Simulation summary

- orthorhombic cobalt ruthenium silicide CoRuSi [Pnma]: DFT-r2SCAN shortest Co–Si bond length 2.25 Å, shortest Ru–Si bond length 2.40 Å
- tetragonal rubidium plutonium bromide RbPu<sub>2</sub>Br<sub>5</sub> [I4/mcm]: r2SCAN+U distance to the convex hull 0.0 meV/atom, mass per unit volume 6.22 g/cm³